Computed values

formula & case & theory & remark & result \\
\hline
a free-standing (0001) film of 6 cation layers cut from wurtzite (P63mc) AlN & 2×2 cell, with 1 × (Cl⁻ added on the positive face and H⁺ added on the negative face) per 33 Å² cell, faces named by its polarization as cut & r2SCAN+rVV10 & not checked against measurements; the film left that phase as it relaxed, and what it became depends on the search & excess energy per surface area (mean of both faces, relative to the crystal and free HCl at 0 K) 1.780 J/m²; energy relative to the bulk wurtzite (P63mc) phase and free HCl at 0 K 308.5 meV per cation \\
free-standing wurtzite (P6_3mc) GaN(0001) slab with 6 cation layers & 2×2 in-plane cell, positive termination decorated with F⁻ and negative termination with H⁺, 2 of each per 35 Å² & LDA on r2SCAN+rVV10 geometries & not checked against measurements; unsure, as the film's gap is nearly or fully closed in r2SCAN+rVV10; includes the effect of the field from its faces' net charge & excess energy per surface area (mean of both faces, relative to the crystal and free HF at 0 K) 0.934 J/m²; energy relative to the bulk wurtzite (P63mc) phase and free HF at 0 K 170.6 meV per cation; energy change from the bare film (per pair of charges put on the faces, taking up HF, negative if favorable) -5.019 eV \\